First-principles data

| Formula | Space group | System | Theory | Remark | Result |
|---|---|---|---|---|---|
| Zn2CdGe3As2P4 | I-42d | wavelength: 670, thickness: 2000, diameter: 20, bias: 3, gap: HSE06, bands: semilocal | a photodiode's simulation (drift-diffusion, with HSE06's gap and AMSET on r2SCAN's bands) | - | photodiode 3 dB bandwidth 36.84 GHz; quantum efficiency η at λ = 670 nm 99 %; bandwidth-efficiency product 36.57 GHz; saturation current density J_sat 5208.3 A/cm² |
| TmKO2 | R-3m | wavelength: 213, thickness: 1200, diameter: 40, bias: 3, gap: HSE06, bands: semilocal | a photodiode's simulation (drift-diffusion, with HSE06's gap and AMSET on r2SCAN's bands) | - | photodiode 3 dB bandwidth 6.57 GHz; quantum efficiency η at λ = 213 nm 99 %; bandwidth-efficiency product 6.48 GHz; saturation current density J_sat 1733.8 A/cm² |
| CuBSe2 | Pna2_1 | wavelength: 355, thickness: 2000, diameter: 80, bias: 5, gap: HSE06, bands: semilocal | a photodiode's simulation (drift-diffusion, with HSE06's gap and AMSET on r2SCAN's bands) | - | photodiode 3 dB bandwidth 9.48 GHz; quantum efficiency η at λ = 355 nm 100 %; bandwidth-efficiency product 9.48 GHz; saturation current density J_sat 695.4 A/cm² |
| SrAl2O4 (strontium aluminate) | C2 | - | a photodiode's simulation (drift-diffusion, with HSE06's gap and AMSET on r2SCAN's bands) | for evenly absorbed light, since the calculation absorbs none | photodiode 3 dB bandwidth 0.11 GHz; saturation current density J_sat 48.9 A/cm² |
| Ga2HgSiAs4 | I-42m | wavelength: 940, thickness: 600, diameter: 5, bias: 1.2, gap: HSE06, bands: hse06 | a photodiode's simulation (drift-diffusion, with HSE06's gap and carriers and r2SCAN's spectrum) | - | photodiode 3 dB bandwidth 70.36 GHz; quantum efficiency η at λ = 940 nm 79 %; bandwidth-efficiency product 55.49 GHz; saturation current density J_sat 27888.4 A/cm² |
| Tm2O3 | Ia-3 | wavelength: 213, thickness: 1200, diameter: 40, bias: 3, gap: HSE06, bands: semilocal | a photodiode's simulation (drift-diffusion, with HSE06's gap and AMSET on r2SCAN's bands) | - | photodiode 3 dB bandwidth 11.91 GHz; quantum efficiency η at λ = 213 nm 98 %; bandwidth-efficiency product 11.65 GHz; saturation current density J_sat 2984.2 A/cm² |
| GaCdAsS | R3m | wavelength: 530, thickness: 600, diameter: 10, bias: 0.5, gap: HSE06, bands: semilocal | a photodiode's simulation (drift-diffusion, with HSE06's gap and AMSET on r2SCAN's bands) | - | photodiode 3 dB bandwidth 95.09 GHz; quantum efficiency η at λ = 530 nm 99 %; bandwidth-efficiency product 94.28 GHz; saturation current density J_sat 11535.9 A/cm² |
| tetragonal beta-bismuth(III) oxide | - | wavelength: 355, thickness: 2000, diameter: 50, bias: 3, gap: HSE06, bands: semilocal | a photodiode's simulation (drift-diffusion, with HSE06's gap and AMSET on r2SCAN's bands) | - | photodiode 3 dB bandwidth 2.47 GHz; quantum efficiency η at λ = 355 nm 100 %; bandwidth-efficiency product 2.47 GHz; saturation current density J_sat 411.7 A/cm² |
| Li3Ag3PbBr8 | R3m | wavelength: 266, thickness: 1200, diameter: 40, bias: 3, gap: HSE06, bands: semilocal | a photodiode's simulation (drift-diffusion, with HSE06's gap and AMSET on r2SCAN's bands) | - | photodiode 3 dB bandwidth 3.17 GHz; quantum efficiency η at λ = 266 nm 100 %; bandwidth-efficiency product 3.17 GHz; saturation current density J_sat 501.1 A/cm² |
| In2Lu4O9 | P-3c1 | wavelength: 213, thickness: 1200, diameter: 40, bias: 3, gap: HSE06, bands: semilocal | a photodiode's simulation (drift-diffusion, with HSE06's gap and AMSET on r2SCAN's bands) | - | photodiode 3 dB bandwidth 15.15 GHz; quantum efficiency η at λ = 213 nm 100 %; bandwidth-efficiency product 15.15 GHz; saturation current density J_sat 2360.9 A/cm² |
| Sn2K2O3 | R32 | wavelength: 580, thickness: 600, diameter: 10, bias: 0.5, gap: HSE06, bands: semilocal | a photodiode's simulation (drift-diffusion, with HSE06's gap and AMSET on r2SCAN's bands) | without piezoelectric scattering | photodiode 3 dB bandwidth 17.96 GHz; bandwidth-efficiency product 17.45 GHz; saturation current density J_sat 2548.5 A/cm² |
| PbSr3S4 | Pm-3m | wavelength: 580, thickness: 500, diameter: 5, bias: 0, gap: HSE06, bands: semilocal | a photodiode's simulation (drift-diffusion, with HSE06's gap and AMSET on r2SCAN's bands) | - | photodiode 3 dB bandwidth 14.24 GHz; quantum efficiency η at λ = 580 nm 100 %; bandwidth-efficiency product 14.23 GHz; saturation current density J_sat 5257.9 A/cm² |